Calculated properties

With ωB97M-V//r2SCAN+rVV10, we obtain for HfCl4 adsorbed on a full inhibitor layer of butanethiol (bound by BuSH + OH* → C4H9S* + H2O; 3.8 per nm²) on hydroxylated monoclinic HfO2(-111), with 2.3 terminal OH and 2.3 bridging OH per nm² (1.31 nm² cell) (remark: not checked against measurements; it binds more strongly between the inhibitors) a molecular adsorption energy (negative if bound) of -1.25 eV.
Calculations on the reaction Si(NCO)4 → SiC4N4O4* (in which the surface's Si-N bond parts) on amorphous Si3N4 with 4.3 NH2 and 4.3 NH per nm² (1.16 nm² cell) with ωB97M-V//r2SCAN+rVV10 (remark: r2SCAN+rVV10 missed its lab check on barriers; its edge-sharing tetrahedra may be unusually reactive; one patch of a glass that a learned potential made; the adsorbed and transition states count from slightly different forms of the surface; the reference surface relaxed to a lower form; the slab has a lower form; the surface rearranged as it relaxed) yield an E_TS − E_IS, with the adsorbed state as initial state (IS) of 0.88 eV.
With r2SCAN+rVV10, we obtain for MoCl5 adsorbed on a full inhibitor layer of benzaldehyde (bound by benzaldehyde → benzaldehyde*; 2.2 per nm²) on clean (100) surface of TiN (slab cell with a surface area of 1.78 nm²) (remark: not checked against measurements) a molecular adsorption energy (negative if bound) of -4.51 eV.
With transition-state theory on HSE06-D3(BJ)//r2SCAN+rVV10, we obtain for HfCl4 adsorbed on a full inhibitor layer of octylphosphonic acid (bound by OctPO3H2 + OH* → PC8H18O3* + H2O; 4.1 per nm²) on amorphous SiO2 surface with an OH density of 4.1 nm⁻² (slab cell with a surface area of 1.45 nm²) (remark: not checked against measurements; one patch of a glass that a learned potential made; the slab has a lower form; with estimated vibrations) an Arrhenius activation energy of molecular desorption at 250 °C of 0.46 eV, a lg(k_des/s⁻¹), molecular desorption, T = 150 °C of 10.9, a lg(k_des/s⁻¹), molecular desorption, T = 250 °C of 12.0 and a lg(k_des/s⁻¹), molecular desorption, T = 350 °C of 12.7.
With r2SCAN+rVV10, we obtain for the reaction Ru(tmm)(CO)3 → Ru(tmm)(CO)2* + CO* (Ru(tmm)(CO)3 = tricarbonyl(trimethylenemethane)ruthenium) at a full inhibitor layer of (tert-butyl)(dimethylamino)dimethylsilane (bound by SiMe2(tBu)(NMe2) → SiC8H20N* + ½ H2; 1.9 per nm²), less one molecule per cell, on clean (0001) facet of Ru (slab cell with a surface area of 1.57 nm²) (remark: an unconfirmed saddle) a q_B(reacting C, TS) from Bader charge analysis of 0.49 e.
Calculations on the reaction [C6H13F3NSi]* + Hf(NMe2)4 → NMe2* + [C6H13F3NSi]Hf(NMe2)3* (Hf(NMe2)4 = tetrakis(dimethylamido)hafnium) at a full inhibitor layer of (dimethylamino)dimethyl(3,3,3-trifluoropropyl)silane (bound by SiMe2(C2H4CF3)(NMe2) → SiC6H13NF3* + CH3*; 1.3 per nm²) on clean (110) facet of W (1.48 nm² supercell, gas pressure 10 Pa) with transition-state theory on rev-vdW-DF2//r2SCAN+rVV10 (remark: not checked against measurements; an unconfirmed saddle; other bonds change too; the reference layer relaxed to a lower form; with estimated vibrations) yield a log10 of net reaction events per site per second at 150 °C, disregarding competing reactions of -25.7, a log10 of net reaction events per site per second at 250 °C, disregarding competing reactions of -22.1 and a log10 of net reaction events per site per second at 350 °C, disregarding competing reactions of -19.6.
With transition-state theory on r2SCAN+rVV10, we obtain for bis(ethylcyclopentadienyl)ruthenium adsorbed on a full inhibitor layer of isopropanol (bound by iPrOH → C3H7O* + ½ H2; 3.4 per nm²), less one molecule per cell, on clean (111) facet of Cu (1.48 nm² supercell, gas pressure 10 Pa) (remark: not checked against measurements; with estimated vibrations) a log10(equilibrium coverage) of the molecularly adsorbed species at 250 °C, as a fraction of sites and with reactions neglected of -5.2.
With transition-state theory on HSE06-D3(BJ)//r2SCAN+rVV10, we obtain for H2 adsorbed on a-Al2O3 (7.2 OH/nm²) bearing O-Ru(EtCp)* formed by O-H* + Ru(EtCp)(dmpd) → O-Ru(EtCp)* + Hdmpd (1.11 nm² supercell, gas pressure 10 Pa) (remark: not checked against measurements; a bond of the adsorbed molecule is much longer than in the gas; one patch of a glass that a learned potential made; the slab has a lower form) a log10(equilibrium coverage) of the molecularly adsorbed species at 250 °C, as a fraction of sites and with reactions neglected of -9.6.